First-principles data

[HSE] MoCr3La2Sr2O12 [C2/m], (11-3) slab, 4 O termination above O, from the bulk band edges: EA = 3.77 eV
[r2SCAN+rVV10 with HSE06 band edges] Pd3P2S8 [P-3m1], copper interstitial defect: emission linewidth at 300 K for hole capture by the 0 charge state = 0.19 eV
[r²SCAN] KBaAsO4 [Pnma], (001) surface, ending in Ba over 2 O: surface relaxation Δz of the outer Ba atoms (relative to the slab center, outward positive) = -0.22 angstrom
[PBE0] β-Ga2O3, defect pair of a zinc-on-gallium substitution and a hydrogen interstitial defect: (+1/0) defect level above the top of the valence band = 1.04 eV
[r2SCAN with HSE06 band edges] Ga3Os [P42/mnm], silicon-on-gallium substitution, on the 8j site with fractional coordinates 0.35, 0.35, 0.27: (+1/0) defect level above the top of the valence band = 1.14 eV, donor ionization energy (+1/0) = 0.01 eV
[HSE] In2Ag2Te3S [C2], fluorine-on-tellurium substitution, site 2a: 0 0.73 0: (+1/0) defect level above the top of the valence band = 1.05 eV, donor ionization energy (+1/0) = 0.01 eV
[r²SCAN] ZnTi2N [P63/mmc], (10-11) slab, N termination above Zn: work function φ = 4.08 eV
[r²SCAN] ScRh6P4 [P-6], dilute Cu solute (remark: it replaces Rh): solution enthalpy at the solid solubility limit = 0.11 eV, solute relaxation volume = -2.2 Å³ per solute atom
[r²SCAN] ordered Hf0.5Zr0.5O2 [Pc], defect pair of an aluminum-on-hafnium substitution and a lanthanum-on-hafnium substitution, ordered alloy: metastable (−1/−2) defect level above the top of the valence band = 0.63 eV
[r2SCAN with HSE06 band edges] Al2GaN3 [Cm], silicon-on-gallium substitution, under growth conditions most conducive to the defect, on the 2a site at (0, 0, 0): formation energy E_f of the defect with charge +1 for a Fermi level at the top of the valence band = -2.73 eV, formation energy E_f of the defect with charge 0 for a Fermi level at the top of the valence band = 1.91 eV
[HSE] scheelite-type ZrSiO4, interstitial oxygen: (+2/+1) defect level above the top of the valence band = 0.21 eV, (+2/+1) defect level below the bottom of the conduction band = 5.77 eV, (+1/0) defect level above the top of the valence band = 1.03 eV, donor ionization energy (+1/0) = 4.94 eV, (0/−2) defect level above the top of the valence band = 3.17 eV, (0/−2) defect level below the bottom of the conduction band = 2.81 eV
[r²SCAN] MgB9N [R-3m], (0001) slab, Mg termination above 3 B: work function φ = 4.95 eV